Compound, Space group, System, Theory, Remark, off-site displacement of F relative to the nearest Ru site of the defect-free lattice [Å]
RuAl, Pm-3m, F at a vacancy of Ru near Ru on Al's site, r²SCAN, it's magnetic in only some functionals, 0.98